First-principles data

## clean molybdenum (110) surface, reaction Hf(NMe2)4 → C8H23HfN4* + H* (by C-H scission; Hf(NMe2)4 = tetrakis(dimethylamido)hafnium) at a full inhibitor layer of trimethoxy(propyl)silane (bound by Si(nPr)(OMe)3 → SiC5H13O2* + CH2O* + ½ H2; 2.0 per nm²), less one molecule per cell,, 1.54 nm² cell
r2SCAN+rVV10 results
Bader charge of the reacting Mo atom at the transition state: 0.15 e
Bader charge of the reacting C atom at the transition state: 0.04 e
Bader charge of the reacting H atom at the transition state: -0.16 e